La<sub>4</sub>NiCo<sub>3</sub>O<sub>12</sub> (P-1, triclinic) was studied in r2SCAN+U, where its nearest-neighbour bond length d(Co–O) equals 1.88 Å, its nearest-neighbour bond length d(Ni–O) equals 2.00 Å and its nearest-neighbour bond length d(La–O) equals 2.39 Å. Within r2SCAN+rVV10, La<sub>8</sub>GeSb<sub>5</sub> (I-4, tetragonal) is found to have a nearest-neighbour bond length d(La–Ge) of 3.08 Å and a nearest-neighbour bond length d(La–Sb) of 3.21 Å.